{"formula": "As3PRh6", "sg": "Fmm2", "xc": "DFT (r2SCAN)", "mean distance from As to its 7 nearest neighbours [Å]": 2.490}